HSE06 on r2SCAN geometries run on amorphous multicomponent oxide with In, Ga and Zn cations in a mole ratio of 1:3:6, Zn atom (bonded to 5 O; 3.38 Å from the defect) at an O vacancy (charge +2; the missing O was bonded to 2 Ga and 1 Zn; nearest metals Ga at 2.0 Å, Zn at 2.5 Å, Zn at 3.1 Å, Ga at 3.2 Å and Zn at 3.4 Å) (remark: such values missed their lab check; a learned potential made the glass; includes a lasting rearrangement of the glass) finished: nuclear quadrupole coupling constant C_Q of ⁶⁷Zn = -17.4 MHz
r2SCAN run on amorphous Ga-Zn oxide (Ga:Zn = 1:5), Zn atom (bonded to 4 O; 3.73 Å from the defect) at interstitial H (charge +1; as a hydroxyl; nearest metals Zn at 2.3 Å, Zn at 2.3 Å, Zn at 2.5 Å, Zn at 2.6 Å and Zn at 2.6 Å) (remark: such values missed their lab check; a learned potential made the glass; the sign means little, as η is near 1) finished: nuclear quadrupole coupling constant C_Q of ⁶⁷Zn = 30.1 MHz, η_Q = 0.98
HSE06 on r2SCAN geometries run on amorphous gallium zinc oxide with an atomic Ga:Zn ratio of 1:1, Zn atom (bonded to 4 O at 1.91 to 2.11 Å), defect-free, quenched sample 4 (remark: such values missed their lab check; a learned potential made the glass) finished: nuclear quadrupole coupling constant C_Q of ⁶⁷Zn = -32.5 MHz
r2SCAN run on amorphous In-Ga-Zn oxide (In:Ga:Zn = 1:1:4), Zn atom (bonded to 4 O; 3.24 Å from the defect) at an O vacancy (charge +2; the missing O was bonded to 1 In, 1 Ga and 2 Zn; nearest metals Zn at 2.1 Å, Zn at 2.3 Å, Ga at 2.3 Å, In at 2.6 Å and Ga at 2.9 Å) (remark: such values missed their lab check; a learned potential made the glass) finished: nuclear quadrupole coupling constant C_Q of ⁶⁷Zn = -10.6 MHz, η_Q = 0.85
HSE06 on r2SCAN geometries run on amorphous indium zinc oxide with an atomic In:Zn ratio of 1:3, Zn atom (bonded to 4 O at 1.92 to 2.06 Å), defect-free, quenched sample 7 (remark: such values missed their lab check; a learned potential made the glass) finished: nuclear quadrupole coupling constant C_Q of ⁶⁷Zn = -19.7 MHz
r2SCAN run on amorphous indium zinc oxide with an atomic In:Zn ratio of 1:5, Zn atom (bonded to 4 O at 1.95 to 1.98 Å), defect-free, quenched sample 6 (remark: such values missed their lab check; a learned potential made the glass) finished: nuclear quadrupole coupling constant C_Q of ⁶⁷Zn = 8.1 MHz, η_Q = 0.41
HSE06 on r2SCAN geometries run on amorphous In-Ga-Zn oxide (In:Ga:Zn = 2:1:3), Zn atom (bonded to 4 O; 3.70 Å from the defect) at an O vacancy (charge 0; the missing O was bonded to 2 In and 2 Zn; nearest metals In at 1.6 Å, Zn at 1.8 Å, In at 2.3 Å, Zn at 2.5 Å and Zn at 3.4 Å) (remark: such values missed their lab check; a learned potential made the glass) finished: nuclear quadrupole coupling constant C_Q of ⁶⁷Zn = 18.2 MHz
HSE06 on r2SCAN geometries run on amorphous gallium zinc oxide with an atomic Ga:Zn ratio of 1:2, Zn atom (bonded to 4 O; 3.72 Å from the defect) at interstitial H (charge -1; as H on metal; nearest metals Zn at 1.6 Å, Zn at 1.6 Å, Ga at 3.0 Å, Zn at 3.5 Å and Zn at 3.6 Å) (remark: such values missed their lab check; a learned potential made the glass; usually not the lowest form at this charge; includes a lasting rearrangement of the glass) finished: nuclear quadrupole coupling constant C_Q of ⁶⁷Zn = 16.7 MHz
HSE06 on r2SCAN geometries run on amorphous InGaZnO4 cooled from the melt at 3 K/ps, Zn atom (bonded to 4 O; to 5 O without the defect; 3.36 Å from the defect) at an O vacancy holding two H (charge 0; as two H on metals; the missing O was bonded to 2 In and 2 Zn; nearest metals In at 2.0 Å, Zn at 2.0 Å, Zn at 2.2 Å, In at 2.7 Å and Ga at 3.3 Å) (remark: such values missed their lab check; a learned potential made the glass) finished: nuclear quadrupole coupling constant C_Q of ⁶⁷Zn = -27.8 MHz
r2SCAN run on amorphous In-Ga-Zn oxide (In:Ga:Zn = 5:1:6), Zn atom (bonded to 4 O; to 5 O without the defect; 2.58 Å from the defect) at interstitial H (charge -1; as a hydroxyl; nearest metals Ga at 2.4 Å, In at 2.5 Å, Ga at 2.5 Å, Zn at 2.6 Å and Zn at 2.6 Å) (remark: such values missed their lab check; a learned potential made the glass; it may ionize in a larger cell; metals trap two of the electrons, and in HSE06 such forms are almost never as stable as charge +1; includes a lasting rearrangement of the glass) finished: nuclear quadrupole coupling constant C_Q of ⁶⁷Zn = 14.1 MHz, η_Q = 0.89
HSE06 on r2SCAN geometries run on amorphous multicomponent oxide with In, Ga and Zn cations in a mole ratio of 1:4:1, Zn atom (bonded to 4 O; 3.73 Å from the defect) at an O vacancy (charge 0; the missing O was bonded to 3 Ga; nearest metals Ga at 1.2 Å, Ga at 1.7 Å, Ga at 3.0 Å, Zn at 3.1 Å and Ga at 3.5 Å) (remark: such values missed their lab check; a learned potential made the glass) finished: nuclear quadrupole coupling constant C_Q of ⁶⁷Zn = 19.2 MHz
r2SCAN run on amorphous multicomponent oxide with In, Ga and Zn cations in a mole ratio of 3:1:1, Zn atom (bonded to 4 O; 2.15 Å from the defect) at an O vacancy (charge +2; the missing O was bonded to 2 In and 2 Zn; nearest metals Zn at 2.1 Å, In at 2.2 Å, In at 2.4 Å, Zn at 3.1 Å and In at 3.8 Å) (remark: such values missed their lab check; a learned potential made the glass) finished: nuclear quadrupole coupling constant C_Q of ⁶⁷Zn = 26.6 MHz, η_Q = 0.65
HSE06 on r2SCAN geometries run on amorphous multicomponent oxide with In, Ga and Zn cations in a mole ratio of 2:1:2, Zn atom (bonded to 4 O at 1.91 to 2.06 Å), defect-free, quenched sample 7 (remark: such values missed their lab check; a learned potential made the glass) finished: nuclear quadrupole coupling constant C_Q of ⁶⁷Zn = 17.3 MHz
HSE06 on r2SCAN geometries run on amorphous gallium zinc oxide with an atomic Ga:Zn ratio of 2:1, Zn atom (bonded to 4 O at 1.93 to 2.11 Å), defect-free, quenched sample 8 (remark: such values missed their lab check; a learned potential made the glass) finished: nuclear quadrupole coupling constant C_Q of ⁶⁷Zn = 20.8 MHz
LAK on r2SCAN geometries run on amorphous indium zinc oxide with an atomic In:Zn ratio of 1:1, Zn atom (bonded to 4 O; 2.81 Å from the defect) at an O vacancy with one H 4.2 Å away (charge +1; as H on metal; the missing O was bonded to 3 In and 1 Zn; the metals nearest to the vacant site are In at 2.0 Å, In at 2.3 Å, In at 2.5 Å, Zn at 2.6 Å and Zn at 2.6 Å) (remark: such values missed their lab check; a learned potential made the glass) finished: nuclear quadrupole coupling constant C_Q of ⁶⁷Zn = -20.7 MHz
LAK on r2SCAN geometries run on amorphous multicomponent oxide with In, Ga and Zn cations in a mole ratio of 1:2:1, Zn atom (bonded to 4 O and 1 H; to 4 O without the defect; 1.99 Å from the defect) at an O vacancy holding one H (charge +1; as H on metal; the missing O was bonded to 2 Ga and 1 Zn; nearest metals Ga at 1.7 Å, Zn at 2.2 Å, Ga at 2.9 Å, Ga at 3.0 Å and Zn at 3.3 Å) (remark: such values missed their lab check; a learned potential made the glass; includes a lasting rearrangement of the glass) finished: nuclear quadrupole coupling constant C_Q of ⁶⁷Zn = -26.5 MHz